Computed values

formula, system, functional, remark, result
In-Ga-O in the amorphous phase (In:Ga at. ratio 1:2), "In atom (bonded to 5 O; 3.64 Å from the defect) at an O vacancy holding two H (charge +2; as one H on metal and a hydroxyl; the missing O was bonded to 3 Ga; nearest metals Ga at 1.8 Å, Ga at 2.3 Å, Ga at 2.7 Å, Ga at 3.0 Å and Ga at 3.0 Å)", LAK on r²SCAN geometries, "such values missed their lab check, which had only other elements; a learned potential made the glass; the sign means little, as η is near 1", quadrupole coupling C_Q of ¹¹⁵In 276 MHz
amorphous In-Zn oxide (In:Zn = 1:3), "In atom (bonded to 5 O at 2.04 to 2.21 Å), defect-free, quenched sample 5", r²SCAN with semicore states, "such values missed their lab check, which had only other elements; a learned potential made the glass; the sign means little, as η is near 1", quadrupole coupling C_Q of ¹¹⁵In 329 MHz
"amorphous multicomponent oxide with In, Ga and Zn cations in a mole ratio of 4:1:1", "In atom (neighbours O at 2.02, 2.04, 2.16 and 2.38 Å; H at 1.78 Å; nearest metal Zn at 3.11 Å; 1.78 Å from the defect) at an O vacancy holding two H (charge 0; as two H on metals; the missing O was bonded to 3 In; nearest metals In at 2.1 Å, In at 2.2 Å, In at 2.2 Å, In at 3.0 Å and In at 3.4 Å)", HSE06 on r²SCAN geometries, "such values missed their lab check, which had only other elements; a learned potential made the glass", quadrupole coupling C_Q of ¹¹⁵In -278 MHz; field-gradient asymmetry η 0.82
In-Zn-O in the amorphous phase (In:Zn at. ratio 5:1), "In atom (bonded to 5 O; 2.87 Å from the defect) at two interstitial H from a split H2 (charge 0; as one H on metal and a hydroxyl; the metals nearest to either H are In at 1.8 Å, Zn at 2.3 Å, Zn at 2.4 Å, In at 2.8 Å and In at 2.8 Å)", r²SCAN, "such values missed their lab check, which had only other elements; a learned potential made the glass", quadrupole coupling C_Q of ¹¹⁵In -315 MHz; field-gradient asymmetry η 0.71
amorphous In-Ga oxide (In:Ga = 1:5), "In atom (bonded to 6 O; 3.72 Å from the defect) at an O vacancy (charge +2; the missing O was bonded to 3 Ga; nearest metals Ga at 1.6 Å, Ga at 2.0 Å, Ga at 2.1 Å, In at 2.9 Å and Ga at 3.6 Å)", HSE06 on r²SCAN geometries, "such values missed their lab check, which had only other elements; a learned potential made the glass", quadrupole coupling C_Q of ¹¹⁵In -303 MHz
amorphous In-Ga-Zn oxide (In:Ga:Zn = 5:1:3), "In atom (bonded to 6 O at 2.13 to 2.37 Å), defect-free, quenched sample 6", LAK on r²SCAN geometries, "such values missed their lab check, which had only other elements; a learned potential made the glass; the sign means little, as η is near 1", quadrupole coupling C_Q of ¹¹⁵In 97 MHz
In2O3 (amorphous), "In atom (bonded to 5 O; to 6 O without the defect; 2.62 Å from the defect) at an O vacancy holding one H (charge +1; as H on metal; the missing O was bonded to 4 In; nearest metals In at 2.0 Å, In at 2.4 Å, In at 2.5 Å, In at 2.6 Å and In at 3.4 Å)", HSE06 on r²SCAN geometries, "such values missed their lab check, which had only other elements; a learned potential made the glass", quadrupole coupling C_Q of ¹¹⁵In 174 MHz
In-Ga-O in the amorphous phase (In:Ga at. ratio 3:1), "In atom (neighbours O at 2.01, 2.18, 2.19, 2.31 and 2.34 Å; H at 1.86 Å; nearest metal In at 3.12 Å; 1.86 Å from the defect) at an O vacancy holding one H (charge +1; as H on metal; the missing O was bonded to 3 In and 1 Ga; nearest metals In at 2.0 Å, In at 2.1 Å, Ga at 2.1 Å, In at 2.7 Å and Ga at 3.7 Å)", HSE06 on r²SCAN geometries, "such values missed their lab check, which had only other elements; a learned potential made the glass", quadrupole coupling C_Q of ¹¹⁵In -290 MHz; field-gradient asymmetry η 0.67
amorphous In-Zn oxide (In:Zn = 1:2), "In atom (bonded to 6 O at 2.05 to 2.48 Å), defect-free, quenched sample 7", LAK on r²SCAN geometries, "such values missed their lab check, which had only other elements; a learned potential made the glass", quadrupole coupling C_Q of ¹¹⁵In -275 MHz
"amorphous multicomponent oxide with In, Ga and Zn cations in a mole ratio of 5:1:6", "In atom (bonded to 6 O; 3.92 Å from the defect) at an O vacancy holding two H (charge +2; as one H on metal and a hydroxyl; the missing O was bonded to 4 Zn; nearest metals Zn at 1.9 Å, Zn at 1.9 Å, Zn at 2.0 Å, Zn at 2.0 Å and Ga at 3.6 Å)", HSE06 on r²SCAN geometries, "such values missed their lab check, which had only other elements; a learned potential made the glass", quadrupole coupling C_Q of ¹¹⁵In 238 MHz
"amorphous multicomponent oxide with In, Ga and Zn cations in a mole ratio of 10:1:1", "In atom (bonded to 5 O; 3.92 Å from the defect) at an O vacancy (charge +2; the missing O was bonded to 4 In; nearest metals In at 2.1 Å, In at 2.4 Å, In at 2.4 Å, In at 2.7 Å and In at 3.6 Å)", LAK on r²SCAN geometries, "such values missed their lab check, which had only other elements; a learned potential made the glass; the sign means little, as η is near 1", quadrupole coupling C_Q of ¹¹⁵In 196 MHz
"amorphous multicomponent oxide with In, Ga and Zn cations in a mole ratio of 2:1:2", "In atom (bonded to 5 O; 3.22 Å from the defect) at interstitial H (charge +1; as a hydroxyl; nearest metals In at 2.6 Å, In at 2.7 Å, Ga at 2.7 Å, In at 2.8 Å and In at 3.0 Å)", LAK on r²SCAN geometries, "such values missed their lab check, which had only other elements; a learned potential made the glass", quadrupole coupling C_Q of ¹¹⁵In -236 MHz
amorphous InGaZnO4 of low density (5.24 g/cm³), "In atom (bonded to 4 O; 3.96 Å from the defect) at an O vacancy (charge +2; the missing O was bonded to 1 In, 1 Ga and 1 Zn; nearest metals Zn at 1.8 Å, In at 2.3 Å, Ga at 2.5 Å, Ga at 3.5 Å and In at 4.0 Å)", HSE06 on r²SCAN geometries, "such values missed their lab check, which had only other elements; a learned potential made the glass; includes a lasting rearrangement of the glass", quadrupole coupling C_Q of ¹¹⁵In -157 MHz
In-Ga-O in the amorphous phase (In:Ga at. ratio 2:1), "In atom (bonded to 5 O; to 6 O without the defect; 2.58 Å from the defect) at an O vacancy holding one H (charge +1; as H on metal; the missing O was bonded to 4 In; nearest metals In at 2.2 Å, In at 2.2 Å, In at 2.4 Å, In at 2.6 Å and In at 3.6 Å)", HSE06 on r²SCAN geometries, "such values missed their lab check, which had only other elements; a learned potential made the glass", quadrupole coupling C_Q of ¹¹⁵In -264 MHz
In-Zn-O in the amorphous phase (In:Zn at. ratio 2:1), "In atom (bonded to 5 O; 3.45 Å from the defect) at an O vacancy (charge +2; the missing O was bonded to 1 In and 3 Zn; nearest metals Zn at 1.8 Å, Zn at 2.0 Å, In at 2.7 Å, Zn at 2.7 Å and In at 3.3 Å)", LAK on r²SCAN geometries, "such values missed their lab check, which had only other elements; a learned potential made the glass", quadrupole coupling C_Q of ¹¹⁵In -181 MHz
"amorphous multicomponent oxide with In, Ga and Zn cations in a mole ratio of 3:1:1", "In atom (bonded to 5 O; 3.89 Å from the defect) at an O vacancy (charge +2; the missing O was bonded to 2 In and 1 Ga; nearest metals Ga at 1.8 Å, In at 2.0 Å, In at 2.5 Å, In at 3.4 Å and Zn at 3.5 Å)", r²SCAN, "such values missed their lab check, which had only other elements; a learned potential made the glass; includes a lasting rearrangement of the glass", quadrupole coupling C_Q of ¹¹⁵In 198 MHz; field-gradient asymmetry η 0.87